At the r2SCAN+rVV10 level, SrSnSe3 in #62 (at 600 K) shows an a-axis κ_ph within one 100 nm crystallite of 0.69 W/(m·K), a lattice thermal conductivity κ_L of an individual 100 nm crystallite along the b axis of 1.3 W/(m·K) and a lattice thermal conductivity κ_L of an individual 100 nm crystallite along the c axis of 0.57 W/(m·K).